r²SCAN predicts that Sr4Bi2O9 in P21/c has a mean Bader charge (Sr) of 1.62 e, a mean Bader charge (Bi) of 2.54 e and a mean Bader charge (O) of -1.28 e. r²SCAN+U shifted to the HSE06 gap gives CdV2O(PO4)2 in #62 a refractive index at 589 nm (along a) of 1.90, a refractive index at 589 nm (along b) of 1.99 and a refractive index at 589 nm (along c) of 1.86. r²SCAN+rVV10 gives Cs2Na2NpTe4 in #12 an electrons per atom (filled shells, Cs 5p) of 6.0, a band centre from the valence band top (filled shells, Cs 5p) of -8.29 eV, an electrons per atom (filled shells, Np 6d) of 2.2, an electrons per atom (filled shells, Np 5f) of 4.0, a band centre from the valence band top (filled shells, Np 5f) of -0.84 eV and an electrons per atom (filled shells, Te 5s) of 1.8. r²SCAN predicts that MgIn5Ga2 in #139 has a mean Bader charge (Mg) of 1.44 e, a mean Bader charge (In) of -0.24 e and a mean Bader charge (Ga) of -0.13 e. r²SCAN predicts that CaAuF6 in #2 has a bulk over shear modulus of 1.97, a longitudinal sound speed of 3.64 km/s, a transverse sound speed of 2.00 km/s, a mean sound speed of 2.23 km/s, a Debye temperature of 275 K and a minimum lattice thermal conductivity of 0.73 W/(m K). r²SCAN predicts that Pd2AgZn5 in #139 (remark: elastically unstable) has a density of 9.32 g/cm³. r²SCAN+rVV10 predicts that La4YSb5 in #87 has an electrons per atom (filled shells, Sb 5p) of 3.8 and a band centre from the Fermi level (filled shells, Sb 5p) of -1.74 eV. r²SCAN+U predicts that V(SO4)2 in #1 has an effective density of valence states at 300 K of 7.7e+20 per cm³, a distance to the next valence band of its spin of 0.21 eV and a distance to the valence top of the other spin of 0.78 eV.